Calculated properties

Mg6GeO8 (space group Fm-3m, No. 225), (001) biaxial strain, ε = +0.8% | GGA-PBEsol | strain energy per atom: 0.997 meV/atom | mean in-plane stress σ_∥ (positive = tensile): 2.214 GPa
BN (space group P-6m2, No. 187), under uniaxial strain of +2% in the [1-100] direction | rev-vdW-DF2 (remark: doubtful) | hole effective mass m_h* harmonically averaged over directions: 1.339 m₀